compound & case & functional & remark & result \\
\hline
amorphous InGaZnO_x (In/Ga/Zn molar ratio 2/3/1) & O atom (bonded to 1 In, 1 Ga and 2 Zn at 1.89 to 2.38 Å), defect-free, melt-quenched sample 5 & r²SCAN & such values missed their lab check; a learned potential made the glass & ¹⁷O NMR quadrupolar coupling parameter C_Q 2.56 MHz; EFG tensor asymmetry 0.79 \\
amorphous indium-gallium oxide (1:5 In:Ga) & O atom (bonded to 3 Ga; 3.39 Å from the defect) at interstitial H (charge +1; as a hydroxyl; nearest metals Ga at 2.4 Å, Ga at 2.5 Å, Ga at 2.6 Å, Ga at 2.8 Å and Ga at 3.1 Å) & HSE06 on r2SCAN geometries & such values missed their lab check; a learned potential made the glass; includes a lasting rearrangement of the glass & ¹⁷O NMR quadrupolar coupling parameter C_Q 5.02 MHz \\
amorphous gallium-zinc oxide (1:2 Ga:Zn) & O atom (bonded to 4 Zn at 1.92 to 2.04 Å), defect-free, melt-quenched sample 7 & r²SCAN & such values missed their lab check; a learned potential made the glass & ¹⁷O NMR quadrupolar coupling parameter C_Q 3.18 MHz; EFG tensor asymmetry 0.39 \\
amorphous In-Zn oxide (In:Zn = 2:1) & O atom (bonded to 3 In; 1.81 Å from the defect) at interstitial H (charge +1; as a hydroxyl; nearest metals Zn at 2.4 Å, In at 2.6 Å, In at 2.8 Å, In at 2.9 Å and In at 3.0 Å) & HSE06 on r2SCAN geometries & such values missed their lab check; a learned potential made the glass; the structure isn't a minimum in HSE06 & ¹⁷O NMR quadrupolar coupling parameter C_Q 5.19 MHz \\
amorphous indium-gallium oxide (2:1 In:Ga) & O atom (neighbours Ga at 1.86 Å (which has 4 O), In at 2.25 Å (5 O), In at 2.35 Å (6 O), In at 2.41 Å (6 O); 2.4 Å from the defect) at an O vacancy (charge 0; the missing O was bonded to 1 In and 2 Ga; nearest metals Ga at 1.7 Å, Ga at 2.0 Å, In at 2.4 Å, In at 2.9 Å and Ga at 3.7 Å) & LAK on r2SCAN geometries & such values missed their lab check; a learned potential made the glass; it may ionize in a larger cell; the sign means little, as η is near 1 & ¹⁷O NMR quadrupolar coupling parameter C_Q -3.33 MHz; EFG tensor asymmetry 0.93 \\
amorphous gallium-zinc oxide (2:1 Ga:Zn) & O atom (bonded to 2 Ga and 1 Zn; 2.60 Å from the defect) at interstitial H (charge -1; as a hydroxyl; nearest metals Ga at 2.4 Å, Ga at 2.6 Å, Ga at 2.9 Å, Zn at 3.0 Å and Ga at 3.1 Å) & HSE06 on r2SCAN geometries & such values missed their lab check; a learned potential made the glass; metals trap two of the electrons & ¹⁷O NMR quadrupolar coupling parameter C_Q 5.30 MHz \\
amorphous indium-gallium oxide (1:1 In:Ga) & O atom (bonded to 1 In and 2 Ga; 3.89 Å from the defect) at interstitial H (charge -1; as H on metal; nearest metals In at 1.8 Å, In at 2.2 Å, In at 2.5 Å, Ga at 3.0 Å and Ga at 3.2 Å) & LAK on r2SCAN geometries & such values missed their lab check; a learned potential made the glass; usually not the lowest form at this charge & ¹⁷O NMR quadrupolar coupling parameter C_Q 5.53 MHz \\
amorphous indium-zinc oxide (5:1 In:Zn) & O atom (bonded to 3 In; 3.04 Å from the defect) at an O vacancy (charge +2; the missing O was bonded to 4 In; nearest metals In at 2.2 Å, In at 2.2 Å, In at 2.4 Å, In at 2.4 Å and In at 3.0 Å) & HSE06 on r2SCAN geometries & such values missed their lab check; a learned potential made the glass & ¹⁷O NMR quadrupolar coupling parameter C_Q 6.27 MHz \\